Calculated properties

compound  symmetry  case  method  remark  result
Cl1 Na1 O2  C2/c  -  MACE-MPA-0 (machine-learned potential)  -  volume per atom 15.9 Å^3/atom
LiZnCl3  -  neutral Cl vacancy (4-fold site) in a sheet, 40-atom cell  HSE06  doubtful  electron affinity 3.51 eV
Cd3 Hg1 S2 Se2 (112̄0) surface  R3m  t_film = 10.5 Å  LDA  doubtful: it includes the strain energy of another functional's geometry  surface energy γ 0.42 J/m2
Ca1 Cl1 S1  C2/m  -  r²SCAN+D3(BJ)  -  volume per atom 23.2 Å^3/atom
silver chromium oxide (Ag₂CrO₂)  P3̄m1  (101̄0) surface, t_film = 10.1 Å  PBEsol+U  -  D(E) averaged from about 0.2 eV below to about 0.2 eV above E_F 0.209 states/eV per atom; spin polarization near the Fermi level 66.03 %; largest on-site spin moment 2.923 μ_B
Cu-Ga compound Cu₁₁Ga₃  Pm  neutral copper monovacancy (site 4 of 6), 28 atoms per supercell  HSE12s  -  D(E) averaged from about 0.4 eV below to about 0.4 eV above E_F 0.241 states/eV per atom
bismuth indate (BiInO₃)  Pnma  cadmium incorporated on the bismuth sublattice, 1 out of 8  BEEF-vdW  -  total spin moment per cell 0.927 μ_B; largest on-site spin moment 0.051 μ_B
scandium indium bismuth nitride (Sc₄InBiN₂)  Amm2  -  r²SCAN  -  D(E) averaged from about 0.4 eV below to about 0.4 eV above E_F 0.460 states/eV per atom
InGa5Al4P6Sb4  C2  -  HSE06  -  theoretical energy band gap 1.42 eV
MnPdCo6  P-6m2  -  r²SCAN  -  E_f 0.04 eV atom⁻¹
RuSn2  I4/mcm  (100) surface, 15.9 Å film  HSE06  doubtful: it includes the strain energy of another functional's geometry  surface energy γ 1.27 J/m2
MnNiN2  I-42d  (110) surface, 6.0 Å film  HSEsol  -  theoretical energy band gap 0.00 eV
Co-Ag-Al compound CoAg₃Al₃  R3m  -  PBEsol  doubtful  spin polarization near the Fermi level -32.34 %
magnesium rhodium silicide (MgRh₆Si₄)  P6̄m2  neutral silicon on the rhodium site (5-fold site), pure-element reservoirs, 33-atom supercell  r²SCAN  -  formation enthalpy 1.45 eV
platinum diselenide (PtSe₂)  R3̄m  atomically thin sheet, 1 ML  HSE12s  -  ionization potential 6.11 eV
ordered Hf₀.₅Zr₀.₅Re₂  P6₃mc  -  r²SCAN  -  theoretical energy band gap 0.00 eV
tantalum cobalt nickel silicide (TaCoNiSi₃)  R3m  (112̄0) surface, t_film = 7.7 Å  SOGGA  doubtful: it includes the strain energy of another functional's geometry  surface energy γ 2.31 J/m2
VTaC2  -  (100) film, about 13 Å thick, with W for the outermost V  r²SCAN  -  D(E) averaged from about 0.2 eV below to about 0.2 eV above E_F 0.441 states/eV per atom
Ca-Au-Ga compound CaAuGa  C2/m  -  PBEsol  without LO-TO splitting  top zone-centre optical mode 210 cm^-1
La-Pd-Ga compound LaPdGa₄  Cmcm  -  PBEsol  -  volume per atom 18.9 Å^3/atom
magnesium lanthanum yttrium oxide (MgLa₂YO)  P4/mmm  -  PBEsol  -  D(E) averaged from about 0.4 eV below to about 0.4 eV above E_F 0.823 states/eV per atom
iridium bismuth oxide (Ir₂BiO₆)  P3̄1m  -  PBEsol  not the ground state  theoretical energy band gap 0.00 eV
Ga7P2As3Sb2  P1  Cd substituting for Ga (site 7 of 7), 1 in 14  LDA  doubtful  total spin moment per cell 0.069 μ_B; largest on-site spin moment 0.011 μ_B
lanthanum manganese aluminum sulfide (La₃MnAlS₇)  P6₃  -  LDA+U  not the ground state  largest on-site spin moment 4.463 μ_B
Sr2AgCu3Sb4  P-4m2  neutral Sr vacancy, 40-atom cell  r²SCAN  -  mean outward NN displacement Δr around the defect -0.018 Å; maximum displacement of a host atom from its unrelaxed position 0.050 Å
barium strontium titanium oxide (Ba₂SrTi₃O₉)  Cmm2  neutral barium monovacancy, 30 atoms per supercell  HSE06  -  theoretical largest energy gap near the Fermi level 3.321 eV; theoretical energy separation between the highest filled and lowest empty states 0.000 eV
Sr2SnSb2  P4/mbm  neutral Sn vacancy, 30-atom cell  HSE06  -  D(E) averaged from about 0.4 eV below to about 0.4 eV above E_F 0.346 states/eV per atom
NaO  P63/mmc  (11-20) surface, 5.5 Å film  HSE06  -  theoretical energy band gap 2.87 eV
Ca2Rh4InSb3  C222  -  optB88-vdW  -  D(E) averaged from about 0.4 eV below to about 0.4 eV above E_F 0.599 states/eV per atom
Ba-Au-Ag-Ga compound BaAu₂AgGa  I4̄m2  (100) surface, t_film = 8.9 Å  r²SCAN  -  mean NN distance 2.779 Å; vertical distance between the film's topmost and bottommost nuclei 6.812 Å; minimum distance between any two atoms 2.582 Å
Ru3Sn7  Im-3m  Ag substituting for Sn (7-fold site), 1 in 28  rev-vdW-DF2  -  theoretical energy separation between the highest filled and lowest empty states 0.000 eV
Ti-Ta-Zn compound Ti₂Ta₂Zn  Fmmm  -  HISS  -  D(E) averaged from about 0.2 eV below to about 0.2 eV above E_F 0.626 states/eV per atom